{"compound": "LaMgAu₂Ga₂ intermetallic", "space_group": "P3̄m1", "method": "DFT-r2SCAN", "interband contribution to ε2 at 3 eV": 12, "interband contribution to ε2 at 5 eV": 8.0}
{"compound": "calcium palladium silicide CaPd₅Si", "space_group": "P4/mmm", "method": "DFT-r2SCAN", "principal component of the electric field gradient at the calcium site [×10²¹ V/m²]": -0.61, "asymmetry parameter of the electric field gradient at Ca": 0.00, "size of the Ca NMR quadrupolar coupling CQ [MHz]": 0.604, "highest-frequency Ca NQR line [MHz]": 0.129, "principal component of the electric field gradient at the silicon site [×10²¹ V/m²]": -0.20, "asymmetry parameter of the electric field gradient at Si": 0.00}
{"compound": "HfIn intermetallic", "space_group": "P4/mmm", "method": "DFT-r2SCAN", "maximum ρλ over the transport axes [×10⁻¹⁶ Ω m²]": 15.7}
{"compound": "Y5Ni2Cu", "space_group": "I4/mcm", "method": "DFT-r2SCAN", "average QTAIM charge of Y [e]": 1.25, "average QTAIM charge of Ni [e]": -2.05, "average QTAIM charge of Cu [e]": -2.13}